polar orthorhombic (Pca21) HfO2, (101) film at -2% biaxial strain, uniform polarization reversal with the polar and spacer layers swapping roles
functional: r2SCAN+rVV10
remark: not checked against measurements
switching barrier Eb: 50.5 meV per formula unit
Ps along c (ΔP/2): 58.0 μC cm⁻²
Ps (⊥ film plane): 42.5 μC cm⁻²